amorphous In-Ga-Zn oxide (In:Ga:Zn = 3:2:1), Ga atom (neighbours O at 1.82, 1.83 and 1.90 Å; H at 1.57 Å; nearest metal In at 3.19 Å; 1.57 Å from the defect) at an O vacancy holding one H (charge -1; as H on metal; the missing O was bonded to 1 In and 2 Ga; nearest metals Ga at 1.8 Å, In at 2.4 Å, Ga at 2.8 Å, In at 3.4 Å and Ga at 3.5 Å) by LAK ΔSCF on r²SCAN geometries (remark: not checked against measurements; a learned potential made the glass; it may ionize in a larger cell; metals trap two of the electrons, and in HSE06 such forms are almost never as stable as charge +1; without the cell's charged background, about 0.2 eV higher per unit of positive charge) => ΔBE(Ga 2p) relative to the Ga mean in the defect-free film -0.35 eV
indium gallium oxide (amorphous, 1 In per 5 Ga), Ga atom (with a share of the trapped electrons; neighbours O at 1.87, 1.91 and 1.91 Å; nearest metal In at 2.63 Å; 4.28 Å from the defect) at interstitial H (charge -1; as a hydroxyl; nearest metals Ga at 2.4 Å, In at 2.6 Å, Ga at 2.6 Å, Ga at 2.9 Å and In at 3.2 Å) by HSE06 ΔSCF on r²SCAN geometries (remark: not checked against measurements; a learned potential made the glass; metals trap two of the electrons, and in HSE06 such forms are almost never as stable as charge +1; includes a lasting rearrangement of the glass; without the cell's charged background, about 0.2 eV higher per unit of positive charge) => ΔBE(Ga 2p) relative to the Ga mean in the defect-free film -0.57 eV
amorphous indium gallium zinc oxide with an atomic ratio of In:Ga:Zn = 1:4:1, Ga atom (neighbours O at 1.79, 1.83 and 1.83 Å; H at 1.76 Å; nearest metal Ga at 3.16 Å; 1.76 Å from the defect) at an O vacancy holding one H (charge +1; as H on metal; the missing O was bonded to 3 Ga; nearest metals Ga at 1.8 Å, Ga at 2.0 Å, Ga at 2.5 Å, Ga at 3.4 Å and In at 3.6 Å) by HSE06 ΔSCF on r²SCAN geometries (remark: not checked against measurements; a learned potential made the glass; without the cell's charged background, about 0.2 eV higher per unit of positive charge) => ΔBE(Ga 2p) relative to the Ga mean in the defect-free film 0.38 eV
coherent epitaxial film of Al0.25Ga0.75N on the (0001) surface of GaN, Ga atom (bonded to 3 N at 1.88 Å and 1 H at 1.93 Å; bonded to the added H; 1.7 Å into the GaN from the interface at the Ga face (0001) of GaN) at interstitial H (charge +1; 0.2 Å into the Al0.25Ga0.75N from the interface at the Ga face (0001) of GaN) in a stack by PBEsol ΔSCF on HSE06 geometries (remark: atoms' shifts narrowly missed their lab check; one small model of the interface; the alloy is an ordered stand-in) => Ga 2p core-level shift relative to the mean binding energy inside defect-free GaN 1.09 eV, Ga 2p core-level shift in the initial-state approximation, relative to the average for atoms inside the GaN in the absence of the defect 1.23 eV, Ga 2p final-state shift vs. the average peak position in the interior of the pristine GaN -0.14 eV
Al2SiO5/GaN(0001) interface, Ga atom (bonded to 3 N at 1.91 to 1.94 Å and 1 Cl at 2.19 Å; bonded to the added Cl; 1.1 Å into the GaN from the interface at the Ga face (0001) of GaN) at a Ga dangling bond (backed by three N) with added Cl (charge 0; 0.1 Å into the GaN from the interface at the Ga face (0001) of GaN) in a stack by PBEsol ΔSCF on HSE06 geometries (remark: atoms' shifts narrowly missed their lab check; one small model of the interface; includes a wider rearrangement of the stack) => Ga 2p chemical shift relative to the same atom in the absence of the defect 0.69 eV, initial-state Ga 2p binding energy shift relative to the same atom in the defect-free structure 0.61 eV, core-hole screening contribution to the Ga 2p shift with respect to the same atom in the absence of the defect 0.08 eV
amorphous In-Ga-Zn oxide (In:Ga:Zn = 2:3:1), Ga atom (with a share of the trapped electrons; neighbours O at 1.88, 1.90 and 2.02 Å; nearest metal Ga at 2.44 Å; 1.7 Å from the defect) at an O vacancy (charge 0; the missing O was bonded to 2 Ga and 1 Zn; nearest metals Ga at 1.6 Å, Ga at 1.7 Å, Zn at 2.7 Å, Ga at 3.4 Å and Zn at 3.5 Å) by LAK ΔSCF on r²SCAN geometries (remark: not checked against measurements; a learned potential made the glass) => ΔBE(Ga 2p) relative to the Ga mean in the defect-free film 0.06 eV
amorphous In-Ga-Zn oxide (In:Ga:Zn = 5:1:6), nearest metal to an H on metal at an O vacancy holding one H (charge +1) by HSE06 ΔSCF on r²SCAN geometries (remark: not checked against measurements; a learned potential made the glass; without the cell's charged background, about 0.2 eV higher per unit of positive charge) => Ga 2p ⟨ΔE_b⟩ over 6 Ga sites (zero at the mean Ga binding energy of the film without defects) 0.24 eV, Ga 2p XPS binding-energy shift from the element's average in the defect-free film (lowest of 6 sites occupied by Ga) -0.10 eV, E_b(Ga 2p, highest of 6 Ga sites) − E_b(Ga 2p, defect-free film mean) 0.54 eV
amorphous Ga2O3, Ga atom (with a share of the trapped electrons; neighbours O at 1.81, 1.85, 1.87 and 1.94 Å; nearest metal Ga at 2.77 Å; 3.61 Å from the defect) at an O vacancy (charge 0; the missing O was bonded to 3 Ga; nearest metals Ga at 2.1 Å, Ga at 2.1 Å, Ga at 2.3 Å, Ga at 3.0 Å and Ga at 3.2 Å) by LAK ΔSCF on r²SCAN geometries (remark: not checked against measurements; a learned potential made the glass) => ΔBE(Ga 2p) relative to the Ga mean in the defect-free film -0.62 eV
zinc-blende GaP in F-43m, Cd on Ga's site next to a vacancy of P, charge 0, atom: Ga with 3 P at 2.36 to 2.37 Å and 1 Cd at 3.12 Å, 2.3 Å from the defect by HSE06 ΔSCF on r²SCAN geometries (remark: such values missed their lab check, which had only other elements; one k-point can split like atoms by about 0.3 eV) => Ga 2p binding energy shift with respect to the pristine bulk 0.12 eV
amorphous In-Ga oxide (In:Ga = 1:2), Ga atom (with a share of the trapped electrons; neighbours O at 1.82, 1.98 and 1.99 Å; nearest metal Ga at 2.42 Å; 1.44 Å from the defect) at an O vacancy (charge 0; the missing O was bonded to 3 Ga; nearest metals Ga at 1.4 Å, Ga at 1.6 Å, Ga at 2.3 Å, In at 3.2 Å and In at 3.7 Å) by HSE06 ΔSCF on r²SCAN geometries (remark: not checked against measurements; a learned potential made the glass; includes a lasting rearrangement of the glass) => ΔBE(Ga 2p) relative to the Ga mean in the defect-free film -0.62 eV
amorphous In-Ga oxide (In:Ga = 2:1), Ga atom (neighbours O at 1.88, 1.94, 1.98 and 2.04 Å; H at 1.67 Å; nearest metal In at 3.17 Å; 1.67 Å from the defect) at an O vacancy holding one H (charge -1; as H on metal; the missing O was bonded to 3 In and 1 Ga; nearest metals In at 1.9 Å, Ga at 2.1 Å, In at 2.1 Å, In at 2.6 Å and In at 3.3 Å) by LAK ΔSCF on r²SCAN geometries (remark: not checked against measurements; a learned potential made the glass; the structure isn't a minimum in HSE06; it may ionize in a larger cell; metals trap two of the electrons, and in HSE06 such forms are almost never as stable as charge +1; without the cell's charged background, about 0.2 eV higher per unit of positive charge) => ΔBE(Ga 2p) relative to the Ga mean in the defect-free film -0.02 eV
gallium zinc oxide (amorphous, 1 Ga per 2 Zn), Ga atom (neighbours O at 1.80, 1.86 and 1.89 Å; H at 1.61 Å; nearest metal Zn at 2.52 Å; 1.61 Å from the defect) at an O vacancy holding one H (charge +1; as H on metal; the missing O was bonded to 2 Ga and 1 Zn; nearest metals Ga at 2.1 Å, Zn at 2.3 Å, Ga at 2.4 Å, Ga at 3.0 Å and Zn at 3.2 Å) by r²SCAN ΔSCF (remark: not checked against measurements; a learned potential made the glass; includes a lasting rearrangement of the glass; without the cell's charged background, about 0.2 eV higher per unit of positive charge) => ΔBE(Ga 2p) relative to the Ga mean in the defect-free film 0.15 eV